Simulation summary

Crystal  Space group  Case  Method  Remark  Result
ordered Ga0.25Al0.75Sb  Pmm2  -  TASK  -  calculated VBM–CBM gap 1.52 eV
ordered Hg0.75Zn0.25Se0.25Te0.75  Cm  -  DFT (PBEsol)  -  calculated VBM–CBM gap 0.00 eV
beta-PbO2  P42/mnm  +2.4% biaxial strain in the (100) plane  DFT-LDA  -  ΔE vs. the undeformed cell 7.031 meV/atom; ⟨σ_∥⟩ (tension positive) 3.471 GPa
Ga3In4P7  R3m  -  PET-OMAD-S (machine-learned potential)  -  C44 29.76 GPa; Poisson's ratio ν_H in the Hill approximation 0.287; estimated Vickers hardness (empirical correlation) 5.206 GPa; speed of sound (longitudinal, polycrystalline) 5.039 km s⁻¹; polycrystalline transverse sound velocity 2.756 km s⁻¹; elastic Debye temperature θ_D 321.1 K
Au2Cu  I4/mmm  -  PET-OMAD-S (machine-learned potential)  -  mean atomic volume 15.1 Å³ per atom
Ti3Mo2Cu  P4/mmm  -  r2SCAN meta-GGA  -  electron-phonon resistivity at 300 K 40.5 μΩ·cm
AgCuSn2  P4/mmm  -  SCAN+rVV10  doubtful  DOS within ~0.2 eV of E_F 0.299 states/eV per atom; mean Fermi speed 10.39 10⁵ m/s
InN3Sc2  P-3m1  -3.6% equibiaxial strain in (0001)  LAK  -  ΔE vs. the undeformed cell 49.31 meV/atom; ⟨σ_∥⟩ (tension positive) -18.88 GPa
ordered Rb0.5Cs0.5ZnAs0.25P0.75  Cm  -  HSE06 hybrid DFT  -  average distance d_avg from P to the 3 nearest atoms 2.388 angstrom; average distance d_avg from As to the 3 nearest atoms 2.442 angstrom
MnPt8  I4/mmm  +6.75% shear strain between [100] and [001]  r2SCAN meta-GGA  -  net spin moment 0.57 μB/atom
ordered Mg0.4Cd0.6S0.6Te0.4  R3m  uniaxial [11-20] strain of +1.6%, laterally clamped  HSE06 hybrid DFT  -  calculated direct band gap 1.010 eV; ΔE vs. the undeformed cell 1.673 meV/atom; uniaxial tensile stress (negative in compression) 1.173 GPa
BaSrSn2N4  I-4  -  r2SCAN meta-GGA  -  lattice parameter a 6.024 angstrom; unit-cell parameter c 7.852 angstrom; density 6.041 g/cm3; mean NN distance 2.224 angstrom; minimum distance from Ba to its nearest neighbors 2.720 angstrom; d_max from Ba to its first coordination shell 2.720 angstrom
Ag2AuCd5  Immm  -  r2SCAN meta-GGA  -  density 10.53 g/cm3; lattice parameter a 6.245 angstrom; lattice parameter b 6.247 angstrom; unit-cell parameter c 7.882 angstrom; average distance d_avg from Cd to the 12 nearest atoms 3.014 angstrom
HfNbSe2Te2  P-3m1  -  rVV10  -  DOS within ~0.2 eV of E_F 0.508 states/eV per atom; Voigt–Reuss–Hill shear modulus 23.20 GPa; Hill-averaged Young's modulus 57.18 GPa; C11 100.0 GPa; C12 22.03 GPa; C13 13.56 GPa
AlBGa3Sb5  Imm2  -  r2SCAN meta-GGA  -  Voigt–Reuss–Hill shear modulus 38.06 GPa; Hill-averaged Young's modulus 94.27 GPa; Poisson's ratio ν_H in the Hill approximation 0.238; estimated Vickers hardness (empirical correlation) 5.747 GPa; speed of sound (longitudinal, polycrystalline) 4.566 km s⁻¹; polycrystalline transverse sound velocity 2.676 km s⁻¹
AlIn3NP3  Cm  shear strain of +5.4% between the [001] and [010] directions  r2SCAN meta-GGA  -  ΔE vs. the undeformed cell 7.915 meV/atom; shear stress component 2.207 GPa
CuGe3NiO8  Cm  -0.75% equibiaxial strain in (100)  HSE06 hybrid DFT  -  lattice parameter a 9.796 angstrom; lattice parameter b 5.615 angstrom; unit-cell parameter c 4.879 angstrom; density 5.884 g/cm3; mean NN distance 1.877 angstrom; minimum distance from O to its nearest neighbors 1.815 angstrom
CsO4Rb2Re  I-4  +2.4% equibiaxial strain in (001)  DD-r2SCANH  -  calculated VBM–CBM gap 5.02 eV
La3Sn2Zn2  Immm  -  r2SCAN meta-GGA  -  formation energy per atom -0.73 eV per atom
permingeatite (Cu3SbSe4)  -  -  vdW-DF2  -  DOS within ~0.4 eV of E_F 0.601 states/eV per atom
N2ScTi2  Immm  -  rSCAN  doubtful: it includes the strain energy of another functional's geometry  formation energy per atom -1.73 eV per atom
AlF6KRb2  P-3m1  -  DD-r2SCANH+SOC  -  calculated direct band gap 11.96 eV
CoTe5  P2/m  at 1 GPa  DFT-LDA  without LO-TO splitting  highest phonon wavenumber at q = 0 (without LO–TO splitting) 242 cm-1
CuLa2NiSb2  P-6m2  -  HSE06 hybrid DFT  -  calculated VBM–CBM gap 0.00 eV